formula  system  theory  remark  long-range diffusion barrier relative to the most stable site, q = +1 [eV]
H_i in amorphous InGaZnO₄ generated with a cooling rate of 3 K/ps  sample #7, 168 atoms  HSE06 (relaxed in HSE06)  a learned potential made the glass; the activation energy is too high, to judge by measurements  1.15